{"compound": "orthorhombic Hf₀.₅Zr₀.₅O₂ capacitor with TiN(111) electrodes", "system": "Hf atom (bonded to 5 O at 2.01 to 2.20 Å and 1 Ti at 3.43 Å; 2.5 Å from the defect's centre; 2.8 Å into the orthorhombic Hf0.5Zr0.5O2 from the electrode's outer plane that the polarization points away from) at an O vacancy (1.4 Å outside the electrode's outer plane that the polarization points away from) in a stack", "method": "LAK ΔSCF on r²SCAN geometries", "remark": "atoms' shifts narrowly missed their lab check; one small model of the interface; the stack's own moments are left out; a final state screened by an electron from the metal, up to 1 eV under the poorly screened one; the oxide's binding energies are probably too high", "ΔBE (Hf 4f, Fermi-referenced solid minus vacuum-referenced HfF₄ gas) [eV]": -8.87}